orthorhombic YNi2Al10 (Cmcm) / r2SCAN / average Bader volume of Y 15.8 Å^3 / average Bader volume of Ni 22.5 Å^3 / average Bader volume of Al 14.1 Å^3
orthorhombic YbAu (Pnma) / r2SCAN / average Bader volume of Yb 17.3 Å^3 / average Bader volume of Au 30.6 Å^3
WCr3B2 (Fmm2) / r2SCAN / average Bader volume of W 14.2 Å^3 / average Bader volume of Cr 9.7 Å^3 / average Bader volume of B 9.0 Å^3
orthorhombic LaY2As3 (Immm) / r²SCAN+rVV10 / average Bader volume of La 21.8 Å^3 / average Bader volume of Y 16.0 Å^3 / average Bader volume of As 34.3 Å^3
orthorhombic Pd5Pt2Zn (Pbam) / r2SCAN / average Bader volume of Pd 14.7 Å^3 / average Bader volume of Pt 17.2 Å^3 / average Bader volume of Zn 10.6 Å^3
CoAsS (Pmn21) / r2SCAN / average Bader volume of Co 10.2 Å^3 / average Bader volume of As 16.6 Å^3 / average Bader volume of S 17.3 Å^3
tetragonal CuScOSe (P4/nmm) / r2SCAN / average Bader volume of Cu 12.4 Å^3 / average Bader volume of Sc 9.6 Å^3 / average Bader volume of O 11.6 Å^3 / average Bader volume of Se 25.3 Å^3
tetragonal LaRhIrP2 (P4/nmm) / r2SCAN / average Bader volume of La 19.2 Å^3 / average Bader volume of Rh 17.3 Å^3 / average Bader volume of Ir 18.5 Å^3 / average Bader volume of P 15.2 Å^3